Computed values

Q: What does r2SCAN+rVV10 give for InAl2Sb3 (P3m1)?
A: The E_f is -0.21 eV per atom.

Q: What does r2SCANh give for ReW7AuMg23O48 (P1)?
A: The E_f is -2.59 eV per atom.

Task: estimate the DFT (r2SCAN) result for AlMg3CuS5 (R3m).
Answer: E_f -1.32 eV per atom

Q: What does HSE06+D3 give for AlCs2AsS (Pbam)?
A: The E_f is -1.05 eV per atom.

Q: What does r2SCAN+rVV10 give for CuH2S4 (C2/m)?
A: The E_f is -0.07 eV per atom.

Q: What does DFT (r2SCAN) give for LiAsTeO6 (P312)?
A: The E_f is -1.37 eV per atom.

Q: What does DFT (r2SCAN) give for La13Cs11N2Se3S20 (P1)?
A: The E_f is -2.10 eV per atom.

Q: What does DFT (r2SCAN) give for Ca3Sr2SF8 (P-3m1)?
A: The E_f is -3.97 eV per atom.